| compound | system | method | remark | result |
|---|---|---|---|---|
| Sb$_2$TeSe$_2$(0001) on top of CsAuCl$_3$(112) | - | r2SCAN+rVV10 | - | separation work 0.22 J/m^2; minimum distance across the interface d$_{min}$ 3.26 angstrom; interfacial dipole shift -0.87 eV |
| PbTiO$_3$/KNb$_{0.5}$Sb$_{0.5}$O$_3$ interface, (001) orientation, at the in-plane lattice constant of SrTiO$_3$ | - | a dielectric-dependent hybrid+SOC | this method failed a lab check: barrier for electrons | CBM of KNb$_{0.5}$Sb$_{0.5}$O$_3$ relative to PbTiO$_3$ 0.945 eV |
| Ta$_2$C(0001) on RuGa$_2$(001) | - | r2SCAN+rVV10 with HSE06 band edges | this method failed a lab check: a barrier's change between two metals on one substrate | Schottky barrier height for electrons 0.67 eV; Schottky barrier height for holes -0.08 eV |
| Ti$_3$SiC$_2$(0001) on top of trigonal La$_2$O$_3$(0001) | - | r2SCAN+rVV10 | this method failed a lab check: work of separation | separation work 2.27 J/m^2 |
| Hg0.4375Cd0.5625S/InP on MgS0.1875Se0.8125(110) | - | HSE06+SOC | - | VBM of Hg$_{0.4375}$Cd$_{0.5625}$S relative to InP -0.457 eV; calculated band gap E$_g$ of Hg$_{0.4375}$Cd$_{0.5625}$S 1.270 eV; calculated band gap E$_g$ of InP 1.390 eV |
| CoGa$_3$(001) on top of Li$_3$TaO$_4$(001) | - | r2SCAN+rVV10 | - | minimum distance across the interface d$_{min}$ 1.99 angstrom; interfacial dipole shift 0.92 eV |
| Pm-3n Mo3Si(100) on P41212 SiO2(001) | - | r2SCAN+rVV10 with HSE06 band edges | this method failed a lab check: a barrier's change between two metals on one substrate | Schottky barrier height for electrons 2.76 eV; Schottky barrier height for holes 4.79 eV |
| Pm(0001) on top of Sr$_3$V$_2$O$_8$(0001) | - | r2SCAN+rVV10 | - | minimum distance across the interface d$_{min}$ 2.36 angstrom; interfacial dipole shift 2.68 eV |
| SrO-terminated SrTiO$_3$(001)–CuAu(101) interface | - | r2SCAN+rVV10 | this method failed a lab check: a work of adhesion's change between two substrates | ideal work of separation (W$_{sep}$) 0.86 J/m^2; metal–substrate work of adhesion W$_a$ (not exceeding 2σ_metal) 0.86 J/m^2; equilibrium contact angle 113 ° |
| VIr$_3$(111) on top of SrPd$_5$(0001) | - | r2SCAN+rVV10 | - | separation work 4.24 J/m^2; minimum distance across the interface d$_{min}$ 2.69 angstrom; work function difference (VIr$_3$ minus SrPd$_5$) 0.38 eV |
| IrO$_2$/GaN(10$\bar{1}$0) | - | r2SCAN with HSE06 band edges | this method failed its lab check | Schottky barrier height for electrons 1.69 eV; Schottky barrier height for holes 1.46 eV |
| PtTeS/MoSTe vdW heterojunction | - | HSE06 with r2SCAN's spin-orbit shift | unreliable, as it has next to no gap | calculated band gap E$_g$ of MoSTe 1.490 eV; calculated band gap E$_g$ of PtTeS 1.230 eV |
| BeO(11$\bar{2}$0) on top of bcc W(100) | - | r2SCAN+rVV10 | an idealized interface; this method failed its lab check | high-frequency (clamped-ion) inverse interface capacitance -0.6 m²/F; additional equivalent oxide thickness (EOT) with clamped ions -0.2 angstrom |
| MgCu$_2$(111) on top of KNO$_3$(11$\bar{2}$0) | - | r2SCAN+rVV10 | this method failed a lab check: work of separation | separation work 0.63 J/m^2 |
| Sn in place of Si at the interface of PtSi(001) on Si(001) | 0.84×10¹⁴ per cm² | HSE06 hybrid DFT | an idealized interface; the same calculation in r2SCAN failed its lab check | E(Si site, interior of Si) − E(main interface site) 0.84 eV; energy for Si-site substitution in the third atomic layer of Si with respect to the main interfacial site 0.51 eV; E(Si site, 1st atomic layer of Si) − E(main interface site) 0.00 eV; energy for Si-site substitution in the PtSi interior with respect to the main interfacial site 1.02 eV |
| the interface of WSi2(110) on Si(111) | - | HSE06 hybrid DFT | an idealized interface; the same calculation in r2SCAN failed its lab check | electron barrier height 0.44 eV; Schottky barrier height to p-type material, φ$_{Bp}$ 0.72 eV |
| Zr2Ag on GaAs(001) | - | r2SCAN with HSE06 band edges | this method failed its lab check | Schottky barrier height for electrons 0.39 eV; Schottky barrier height for holes 0.84 eV |
| SrHf0.25Sn0.75O3/BaTiO3 on BaTiO3(001) | - | a dielectric-dependent hybrid+SOC | this method failed a lab check: barrier for electrons | CBM of BaTiO$_3$ relative to SrHf$_{0.25}$Sn$_{0.75}$O$_3$ -1.372 eV |
| AuPb$_2$/Si(001) | - | r2SCAN meta-GGA | - | interface energy E$_{int}$ 0.62 J/m^2 |
| TiS$_3$(10$\bar{1}$) on top of InSb(110) | - | r2SCAN+rVV10 | - | separation work 0.38 J/m^2; minimum distance across the interface d$_{min}$ 2.71 angstrom; interfacial dipole shift 0.37 eV |
| W$_5$Si$_3$(100) on top of TiW(100) [bcc (100)] | - | r2SCAN+rVV10 | - | separation work 4.18 J/m^2; minimum distance across the interface d$_{min}$ 2.43 angstrom; work function difference (W$_5$Si$_3$ minus TiW) 0.55 eV |
| TaNi$_2$/ZnO(10$\bar{1}$0) | - | r2SCAN meta-GGA | - | interface energy E$_{int}$ 0.89 J/m^2 |
| hexagonal CdSe(10$\bar{1}$0)/Ge$_2$Sb$_2$Te$_5$(0001) interface | - | r2SCAN+rVV10 with HSE06 band edges | - | VBM of CdSe relative to Ge$_2$Sb$_2$Te$_5$ -0.90 eV; CBM of CdSe relative to Ge$_2$Sb$_2$Te$_5$ 0.23 eV |
| crystalline Ta$_3$V/a-HfSiO$_4$ interface | - | r2SCAN meta-GGA | a learned potential made the glass | Φ$_m$ of the separated electrode 4.679 eV; unrelaxed W$_{sep}$ 2.334 J/m^2 |
| WSeS/PtTeSe vdW heterojunction | - | r2SCAN+rVV10 with HSE06 band edges | this method failed a lab check: barrier for holes | VBM of PtTeSe relative to WSeS 0.258 eV |
| PdSn/InP(001) | - | r2SCAN with HSE06 band edges | this method failed its lab check | Schottky barrier height for electrons 0.50 eV; Schottky barrier height for holes 0.83 eV |
| crystalline Rh on amorphous Al2O3 with 7 O/nm² between them | - | r2SCAN meta-GGA | a learned potential made the glass | Φ$_m$ of the separated electrode 6.216 eV; unrelaxed W$_{sep}$ 1.352 J/m^2 |
| Zr$_5$Ge$_3$(0001) on top of WS$_2$(0001) | - | r2SCAN+rVV10 | this method failed a lab check: work of separation | separation work 1.13 J/m^2 |
| bilayer Ta4Co2PdSe12 | - | r2SCAN+rVV10 | this method failed a lab check: work of separation | interfacial work of separation 0.343 J/m^2 |
| CdS0.9375Te0.0625/AlP0.375Sb0.625 on InP(110) | - | HSE06+SOC | - | VBM of CdS$_{0.9375}$Te$_{0.0625}$ relative to AlP$_{0.375}$Sb$_{0.625}$ -1.268 eV; calculated band gap E$_g$ of CdS$_{0.9375}$Te$_{0.0625}$ 1.797 eV; calculated band gap E$_g$ of AlP$_{0.375}$Sb$_{0.625}$ 1.375 eV |
| OsSb$_2$(010)/tetragonal GeO$_2$(110) interface | - | r2SCAN+rVV10 with HSE06 band edges | - | VBM of OsSb$_2$ relative to GeO$_2$ 2.77 eV; CBM of OsSb$_2$ relative to GeO$_2$ -0.09 eV |
| NiSi$_2$/Si(110), with Ba segregation | - | r2SCAN with HSE06 band edges | this method failed its lab check | Schottky barrier height for electrons 0.47 eV; Schottky barrier height for holes 0.65 eV |